DFT results

A substitutional Sb impurity at the Sn site in Zr$_6$PdSn$_2$ (P31m) (1-in-6 replacement) was studied in r²SCAN+SOC, where its density of states within about 0.4 eV of the Fermi level equals 0.879 states/eV per atom.
Within PET-MAD-S 1.6 (machine-learned potential), Nb3Ag2 (I4/mmm) is found to have an elastic constant C44 of 46.51 GPa, a Poisson's ratio (Hill average) of 0.368, a longitudinal speed of sound in a polycrystal of 4.568 km/s, a transverse speed of sound in a polycrystal of 2.089 km/s and an elastic Debye temperature of 268.9 K.